Formula & Symmetry & System & Functional & Near-Fermi-level density of states (DOS, window half-width ≈ 0.2 eV) [states/eV per atom] \\
\hline
TiFeCuAl(110) surface & F$\bar{4}$3m, #216 & slab thickness = 16.6 Å & DFT-LDA & 0.840 \\
GaAl$_{2}$PAs$_{2}$(001) surface & Immm, #71 & slab thickness = 11.3 Å & v2-sregTM & 0.257 \\